Compound & Case & Functional & Remark & Energy (enthalpy) relative to AbBcBbA BcCaCcB stacking [meV per unit cell] & Interlayer spacing d (between the facing atomic planes) [Å] \\
\hline
a parallel bilayer of MoSi2N4 in AbBcBbA AbBcBbA stacking & under a vertical pressure of 2 GPa, sites lettered from the bottom, anions in capitals & DFT (LDA) & not checked against measurements & 88.41 & 3.278 \\